Calculated properties

Within DFT-LDA, BaSrCd2As4O14 (P1) (remark: doubtful: it includes the strain energy of another functional's geometry) is found to have a formation energy referenced to the P-1 phases of BaCdAs2O7 and SrCdAs2O7 of 4.636 meV/atom.